{"compound": "amorphous InGaO_x (In/Ga = 1/5)", "system": "O atom (neighbours Ga at 1.94 Å (which has 5 O), Ga at 1.95 Å (5 O), In at 2.19 Å (6 O), In at 2.41 Å (5 O)), quenched structure 1, no defects, broadening of 1 eV, energy axis shifted so the ZnO peak matches experiment", "method": "r2SCAN with half a core hole", "remark": "such values missed their lab check; a learned potential made the glass", "photon energy at which the O K-edge absorption cross section first reaches 0.25 Mb [eV]": 532.02, "centre of gravity of the oxygen K-edge X-ray absorption spectrum over 528–548 eV [eV]": 539.01, "1st peak energy in O K-XANES (of 2 peaks) [eV]": 534.4, "E_peak (O K-edge XAS, 2nd of 2 peaks) [eV]": 541.6}
{"compound": "amorphous In-Zn oxide (In:Zn = 2:1)", "system": "O atom (neighbours Zn at 1.93 Å (which has 4 O), Zn at 2.02 Å (4 O), Zn at 2.06 Å (4 O), In at 2.14 Å (5 O)), defect-free, quenched sample 8, 1 eV broadening, energy scale calibrated to ZnO's measured peak", "method": "r2SCAN with a full core hole", "remark": "such values missed their lab check; a learned potential made the glass", "photon energy at which the O K-edge absorption cross section first reaches 0.25 Mb [eV]": 532.17, "centre of gravity of the oxygen K-edge X-ray absorption spectrum over 528–548 eV [eV]": 538.40, "1st peak energy in O K-XANES (of 2 peaks) [eV]": 534.3, "E_peak (O K-edge XAS, 2nd of 2 peaks) [eV]": 545.9}
{"compound": "amorphous oxide with a metal composition of In:Ga:Zn = 3:2:1", "system": "O atom (of a hydroxyl; neighbours Ga at 1.99 Å (which has 5 O), In at 2.25 Å (6 O), In at 2.28 Å (6 O); H at 1.008 Å; 1.01 Å from the defect) at interstitial H (charge +1; as a hydroxyl; nearest metals In at 2.6 Å, In at 2.6 Å, Ga at 2.6 Å, Ga at 2.7 Å and In at 3.0 Å), broadening of 1 eV, energy axis shifted so the ZnO peak matches experiment", "method": "LAK with a full core hole on r2SCAN geometries", "remark": "such values missed their lab check; a learned potential made the glass", "photon energy at which the O K-edge absorption cross section first reaches 0.25 Mb [eV]": 533.28, "centre of gravity of the oxygen K-edge X-ray absorption spectrum over 528–548 eV [eV]": 539.60, "1st peak energy in O K-XANES (of 2 peaks) [eV]": 535.2, "E_peak (O K-edge XAS, 2nd of 2 peaks) [eV]": 539.6}
{"compound": "amorphous InZnO_x (In/Zn = 1/2)", "system": "O atom (neighbours In at 2.11 Å (which has 5 O), In at 2.14 Å (6 O), In at 2.14 Å (6 O), In at 2.27 Å (5 O)), quenched structure 2, no defects, broadening of 1 eV, energy axis shifted so the ZnO peak matches experiment", "method": "LAK with a full core hole on r2SCAN geometries", "remark": "such values missed their lab check; a learned potential made the glass", "photon energy at which the O K-edge absorption cross section first reaches 0.25 Mb [eV]": 531.81, "centre of gravity of the oxygen K-edge X-ray absorption spectrum over 528–548 eV [eV]": 538.59, "1st peak energy in O K-XANES (of 2 peaks) [eV]": 533.5, "E_peak (O K-edge XAS, 2nd of 2 peaks) [eV]": 541.0}
{"compound": "amorphous GaZnO_x (Ga/Zn = 5/1)", "system": "O atom (neighbours Ga at 1.88 Å (which has 4 O), Ga at 1.89 Å (4 O), Ga at 1.91 Å (4 O)), quenched structure 5, no defects, broadening of 1 eV, energy axis shifted so the ZnO peak matches experiment", "method": "r2SCAN with a full core hole", "remark": "such values missed their lab check; a learned potential made the glass", "photon energy at which the O K-edge absorption cross section first reaches 0.25 Mb [eV]": 533.28, "centre of gravity of the oxygen K-edge X-ray absorption spectrum over 528–548 eV [eV]": 538.58, "1st peak energy in O K-XANES (of 3 peaks) [eV]": 535.2, "E_peak (O K-edge XAS, 2nd of 3 peaks) [eV]": 538.4, "O K-edge XANES peak position (peak 3 of 3) [eV]": 545.4}
{"compound": "amorphous InGaZnO₄ quenched at 3 K/ps", "system": "O atom (neighbours Ga at 1.83 Å (which has 4 O), Zn at 1.98 Å (5 O), Zn at 2.02 Å (4 O), In at 2.24 Å (6 O); 2.24 Å from the defect) at an O vacancy (charge +2; the missing O was bonded to 2 Ga and 2 Zn; nearest metals Ga at 2.1 Å, Zn at 2.2 Å, Zn at 2.3 Å, Ga at 2.4 Å and In at 3.4 Å), broadening of 1 eV, energy axis shifted so the ZnO peak matches experiment", "method": "LAK with a full core hole on r2SCAN geometries", "remark": "such values missed their lab check; a learned potential made the glass", "photon energy at which the O K-edge absorption cross section first reaches 0.25 Mb [eV]": 531.88, "centre of gravity of the oxygen K-edge X-ray absorption spectrum over 528–548 eV [eV]": 539.07, "1st peak energy in O K-XANES (of 4 peaks) [eV]": 534.5, "E_peak (O K-edge XAS, 2nd of 4 peaks) [eV]": 536.2, "O K-edge XANES peak position (peak 3 of 4) [eV]": 537.8, "4th peak energy in O K-XANES (of 4 peaks) [eV]": 540.6}